crystal  symmetry  system  functional  result
K₂SiF₂Br₂Cl₂  Fmmm  -  r²SCAN  formation energy -2.18 eV/atom
CaMgCu(101̄0) slab  P6̄2m  6.5 Å thin film  r2SCAN+D3(BJ)-ATM  surface energy 0.97 J/m2